Simulation summary

DFT (r2SCAN) predicts that interstitial H near the interface of HfO2/SiO2 on Si0.75Ge0.25(001) strained to Si (1.3 Å into the amorphous SiO2 from interface 1, the upper (001) face of Si0.75Ge0.25 against SiO2, bonded to 1 Si at charge +1, bonded to 1 Si at charge -1) (remark: one site in one model; shallow levels aren't counted) has a lowest-energy charge state over the entire Si$_{0.75}$Ge$_{0.25}$ bandgap of -1 e.
HISS predicts that a Si dangling bond (backed by three Si) with added NH2 near the interface of SiO2 on Si0.75Ge0.25(001) strained to Si (within Si$_{0.75}$Ge$_{0.25}$, 0.8 Å from interface no. 2) (remark: one site in one model; shallow levels aren't counted; a lower structure may be missing; its depth differs with its charge) has a lowest-energy charge state over the entire Si$_{0.75}$Ge$_{0.25}$ bandgap of 0.00 e.
hybrid DFT (HSE06) gives C on Si's site near the interface of pseudomorphic Si0.75Ge0.25 on Si(001) (z = 3.4 Å into Si, with z = 0 at interface 1) (remark: one site in one model; shallow levels aren't counted) a lowest-energy charge state over the entire Si$_{0.75}$Ge$_{0.25}$ bandgap of 0.00 e.